Simulation summary

formula  space group  method  remark  ΔE_mix vs. I41/a YNbO4 and I41/a LaNbO4 [meV atom⁻¹]
tetragonal LaYNb2O8  I-4  LAK  doubtful: it includes the strain energy of another functional's geometry  13.84